crystal  space group  functional  mean Bader charge (Zr) [e]  mean Bader charge (Bi) [e]
Bi₃Zr  Cmcm  r2SCAN+rVV10  1.32  -0.44